Simulation summary

Formula, Case, Theory, Remark, Result
α-cristobalite SiO2(101) with 4.9 single silanols per nm², "reaction O-Si(SiCl3)Cl2* + H2O2 → O-Si(SiCl3)Cl(OOH)* + HCl (co-reactant's ligand exchange; following O-H* + Si2Cl6 → O-Si(SiCl3)Cl2* + HCl; the grafted Si is bonded to one O of the surface; SiCl3 = trichlorosilyl), 1.63 nm² cell", r2SCAN+rVV10, -, "Δμz per cell (z outward, surface after the step minus surface before, any gaseous product removed) -0.26 e Å"
m-hafnium oxide, "complex of hydrogen at an interstitial site and a substitutional zirconium impurity at the hafnium site, charge 0, spin 1/2, about C1 symmetry, nucleus: O with 3 Hf at 2.13 to 2.26 Å and 1 Zr at 2.17 Å, 2.17 Å from the atom with the most spin", r2SCAN on HSE06 geometries, this charge is never the stable one; in a test radical the isotropic part was over 25% off the all-electron value, isotropic hyperfine parameter a for ¹⁷O -4.86 MHz; A_dip(¹⁷O) (A∥ = A_iso + 2A_dip) -6.70 MHz